DFT results

| Compound | Symmetry | System | Method | net spin magnetic moment per cell [Bohr magnetons] | Largest on-site spin moment [Bohr magnetons] |
|---|---|---|---|---|---|
| SrCaCu2F8 | I-4 | Li_i^{0} center, 24-atom host supercell | AK13 | 3 | 0.661 |